DFT results

crystal  space group  case  method  remark  result  lab value
Cd2 S2 Se3 Zn3  R3m  (11$\bar{2}$0) biaxial strain, ε = -2%  PBEsol  -  energy relative to the unstrained cell 6.253 meV/atom; mean in-plane stress, positive in tension -2.146 GPa  -
Al1 Ga2 N4 Sc1  Pmm2  -  N12  -  energy of formation -0.84 eV per atom  -
Al1 Cl4 Mo1 O1  C2/m  -  HSE06  -  calculated band gap 0.00 eV  -
Ti2NbAl5  Pmmm  -  PBEsol  -  lowest optical phonon at the zone centre (negative if imaginary) 160.6 cm⁻¹; electron-phonon coupling constant λ 0.239; electrons' mean free path at 300 K 10.42 nm  -
At5 Cs2 Li3  C2/m  (100) biaxial strain, ε = +3.6%  HSE06  -  lowest optical phonon at the zone centre (negative if imaginary) -67.30 cm⁻¹  -
monoclinic Ga$_{2}$O$_{3}$  -  (010) biaxial strain, ε = +3%  DD-r2SCANH  -  calculated smallest direct gap 5.098 eV  unstrained Ga2O3 (β, C2/m): smallest direct gap = 4.9 eV (ARPES)
Ag2 Cu1 Mo2  I4mm  under 8 GPa  EAM (force field)  doubtful: it relaxed to a cell whose proportions differ from the given one's by over 8%  volume 15.4 Å³ per atom  -
MgY2SiN4  I-42m  -  PBEsol  -  volume 14.2 Å³ per atom  -